1. monoclinic MnRbF4 (space group C2/m): r2SCAN+U density 3.78 g/cm³, energy above competing phases 13 meV/atom
2. orthorhombic Cr2TlF7 (space group Imma): r2SCAN+U density 5.01 g/cm³, energy above competing phases 52 meV/atom
3. delafossite InCuO2 (space group R-3m): r²SCAN density 6.39 g/cm³, energy above competing phases 17 meV/atom, cohesive energy 4.32 eV/atom
4. monoclinic AuBi2AgSe4 (space group C2/c): r2SCAN+rVV10 density 8.37 g/cm³, energy above competing phases 39 meV/atom, cohesive energy 3.14 eV/atom
5. NbIrSi (space group F-43m): r²SCAN density 10.03 g/cm³, energy above competing phases 91 meV/atom, cohesive energy 6.92 eV/atom
6. Li2TmScO4 (space group R-3m): r²SCAN density 5.56 g/cm³
7. rhombohedral Al3O7P (space group R3m): PBE density 3.24 g/cm³, energy above competing phases 32 meV/atom, cohesive energy 6.00 eV/atom
8. rhombohedral RuLa2 (space group R-3m): r2SCAN+rVV10 density 7.00 g/cm³, cohesive energy 5.27 eV/atom, states at Fermi level 0.53 per eV per atom
9. vacancy-ordered double perovskite Rb2TeI6 (space group P4/mnc): PBE density 4.17 g/cm³, energy above competing phases -37 meV/atom, cohesive energy 2.10 eV/atom
10. cubic TaInBa2O6 (space group Fm-3m): r2SCAN+U density 7.73 g/cm³, energy above competing phases -87 meV/atom
11. orthorhombic OsLa2C2 (space group Pnma): r²SCAN density 8.67 g/cm³, cohesive energy 6.58 eV/atom, states at Fermi level 0.47 per eV per atom
12. cubic Na2GeTeO6 (space group Fm-3m): r²SCAN density 5.32 g/cm³, cohesive energy 4.04 eV/atom, states at Fermi level 0.03 per eV per atom
13. tetragonal Ga5Fe2 (space group P4/mbm): r²SCAN density 7.52 g/cm³, energy above competing phases 63 meV/atom, cohesive energy 3.40 eV/atom, states at Fermi level 0.31 per eV per atom
14. rhombohedral He2NiO2 (space group R-3m): r2SCAN+rVV10 density 2.60 g/cm³, energy above competing phases 22 meV/atom, cohesive energy 2.67 eV/atom
15. monoclinic Ca(HSO4)2·H2O (space group C2/c): r2SCAN+rVV10 density 2.23 g/cm³, cohesive energy 4.36 eV/atom
16. orthorhombic Cr2F7 (space group Imma): r²SCAN density 3.27 g/cm³, energy above competing phases 19 meV/atom, cohesive energy 4.32 eV/atom
17. cubic PbPd2Sc (space group Fm-3m): r²SCAN density 10.56 g/cm³, energy above competing phases -7 meV/atom, cohesive energy 4.46 eV/atom, states at Fermi level 0.44 per eV per atom
18. AlF3 (space group R32): r²SCAN density 3.51 g/cm³, energy above competing phases 34 meV/atom, cohesive energy 5.39 eV/atom [experiment: AlF3 (R-3c): density 3.2 g/cm³, cohesive energy 5.35 eV per atom (heats of formation)]
19. TlI (space group Cmcm): r2SCAN+rVV10 density 7.20 g/cm³, energy above competing phases -326 meV/atom, cohesive energy 2.63 eV/atom [experiment: density 7.1 g/cm³ (298 K), cohesive energy 2.1 eV per atom]
20. tetragonal Fe2Sr3O5Br2 (space group I4/mmm): r²SCAN density 4.99 g/cm³, energy above competing phases -20 meV/atom, cohesive energy 5.06 eV/atom
21. hexagonal SnZnLa (space group P-6m2): r²SCAN density 6.77 g/cm³, energy above competing phases 33 meV/atom, cohesive energy 3.62 eV/atom, states at Fermi level 0.45 per eV per atom
22. KCaF3 (space group Pm-3m): r²SCAN density 2.63 g/cm³, energy above competing phases 30 meV/atom, cohesive energy 4.80 eV/atom [experiment: KCaF3 (Pnma): density 2.67 g/cm³ (single crystal, laser host, lightly Yb-doped)]
23. tetragonal Bi2PbYb2Li5 (space group I4mm): r2SCAN+rVV10 density 7.46 g/cm³, energy above competing phases 19 meV/atom, cohesive energy 2.75 eV/atom, states at Fermi level 0.84 per eV per atom
24. Cs2Co2O5 (space group Cmc21): r2SCAN+U density 4.43 g/cm³